DFT results

According to r²SCAN+rVV10, AsP2 in C2/m has an exfoliation energy per unit area of 18.8 meV Å⁻², an exfoliation energy E_exf of 79 meV per atom, a monolayer density of states at the Fermi level of 0.11 per eV per atom, a work function W of the 2D sheet of 5.56 eV and a layer thickness z_max − z_min from atomic coordinates of 2.66 Å.

According to r²SCAN+rVV10, InTe3 in Cmcm, #63 has an exfoliation energy per unit area of 24.8 meV Å⁻², an exfoliation energy E_exf of 60 meV per atom, a monolayer density of states at the Fermi level of 0.26 per eV per atom, a work function W of the 2D sheet of 4.86 eV and a layer thickness z_max − z_min from atomic coordinates of 9.40 Å.